Simulation summary

## SnMgF₆ (P312)
r2SCAN results
remark: without LO-TO splitting
highest zone-center phonon frequency: 604 cm⁻¹

## SnSr₂I₆ (C2/m)
LDA results
remark: without LO-TO splitting
highest zone-center phonon frequency: 153 cm⁻¹

## InAlY₂O₆ (P2₁/c), on the lattice of Sc2AlInO6
PBEsol results
remark: without LO-TO splitting
highest zone-center phonon frequency: 751 cm⁻¹

## MoS₃ (Imma), +2% biaxial strain in the (001) plane, other dimensions held
r2SCAN results
remark: without LO-TO splitting
highest zone-center phonon frequency: 441 cm⁻¹

## ScZn₂LiSe₄ (I4̄2m), at 1.5 GPa
r2SCAN results
remark: without LO-TO splitting
highest zone-center phonon frequency: 375 cm⁻¹

## Be₄TeO₇ (F4̄3m)
r2SCAN results
remark: without LO-TO splitting
highest zone-center phonon frequency: 981 cm⁻¹

## Te₂As₂S (R3̄m)
r2SCAN+D3(BJ) results
remark: without LO-TO splitting
highest zone-center phonon frequency: 235 cm⁻¹

## CrHf₄ (I4/m)
r2SCAN results
remark: without LO-TO splitting
highest zone-center phonon frequency: 227 cm⁻¹

## Ca₃BAsO₃ (P6₃/mmc)
r2SCAN+D4 results
remark: without LO-TO splitting
highest zone-center phonon frequency: 1304 cm⁻¹

## cubic FeVSb, at 2.5 GPa
HSE06 results
remark: without LO-TO splitting
highest zone-center phonon frequency: 300 cm⁻¹

## AuNi₄ (C2/m)
r2SCAN results
remark: without LO-TO splitting
highest zone-center phonon frequency: 280 cm⁻¹

## AsAt₃ (R3̄), at 6 GPa
HSE06+D3 results
remark: without LO-TO splitting
highest zone-center phonon frequency: 203 cm⁻¹

## Al₂GaAs₃ (Cmc2₁)
PET-MAD-S 1.6 (machine-learned potential) results
remark: without LO-TO splitting
highest zone-center phonon frequency: 376 cm⁻¹

## In₆As₅Sb (Pmm2)
PET-OMat-S+D3(BJ) (machine-learned potential) results
remark: without LO-TO splitting
highest zone-center phonon frequency: 219 cm⁻¹

## Cu₄Au₅ (I4/mmm)
r2SCAN results
remark: without LO-TO splitting
highest zone-center phonon frequency: 176 cm⁻¹

## BaSrSc2S6 (Cm)
MACE-MPA-0+D3(BJ) (machine-learned potential) results
remark: without LO-TO splitting
highest zone-center phonon frequency: 436 cm⁻¹

## ZrHf₂S₆ (Cm), +2% uniaxial strain along [100]
r2SCAN results
remark: without LO-TO splitting
highest zone-center phonon frequency: 402 cm⁻¹

## CoCr₂ (Fd3̄m), -1.5% biaxial strain in the (111) plane, other dimensions held
MEAM (force field) results
remark: without LO-TO splitting
highest zone-center phonon frequency: 826 cm⁻¹

## Ga₅Zr₃ (Pmmm), on the lattice of Ti3Ga5
HSE12 results
remark: without LO-TO splitting
highest zone-center phonon frequency: 318 cm⁻¹

## GaIn₃N₃Sb (Pmm2)
HSE06 results
remark: without LO-TO splitting
highest zone-center phonon frequency: 603 cm⁻¹

## Ge₇Si (Cm)
r2SCAN results
remark: without LO-TO splitting
highest zone-center phonon frequency: 393 cm⁻¹

## Y2Ge2O7 (C2/m)
r2SCAN+D3(BJ) results
remark: without LO-TO splitting
highest zone-center phonon frequency: 969 cm⁻¹

## Ag₄SiGeS₆ (Cm)
PET-OMat-S (machine-learned potential) results
remark: without LO-TO splitting
highest zone-center phonon frequency: 532 cm⁻¹

## Ga₂MnBaGe (P4/mmm)
r2SCAN results
remark: without LO-TO splitting
highest zone-center phonon frequency: 327 cm⁻¹

## Ge2ZrTiO8 (Imm2)
PBEsol results
remark: without LO-TO splitting
highest zone-center phonon frequency: 816 cm⁻¹

## AuPt₅ (P4/mmm), at 15 GPa
PBEsol results
remark: without LO-TO splitting
highest zone-center phonon frequency: 215 cm⁻¹

## HfZnN₂ (R3̄m)
PBEsol results
remark: without LO-TO splitting
highest zone-center phonon frequency: 812 cm⁻¹

## L11 CuPt (R3̄m), +4.5% biaxial strain in the (11-20) plane
PBEsol results
remark: without LO-TO splitting
highest zone-center phonon frequency: 191 cm⁻¹

## Sr2AlGeP (P21/m)
PBEsol results
remark: without LO-TO splitting
highest zone-center phonon frequency: 350 cm⁻¹

## Sc₂Te (P4/nmm)
PBEsol results
remark: without LO-TO splitting
highest zone-center phonon frequency: 222 cm⁻¹

## Y2CBr2 (R-3m), +3.6% shear strain between [11-20] and [0001]
HSE06+D3 results
remark: without LO-TO splitting
highest zone-center phonon frequency: 523 cm⁻¹

## Ni3S (Cmcm)
PBEsol results
remark: without LO-TO splitting
highest zone-center phonon frequency: 444 cm⁻¹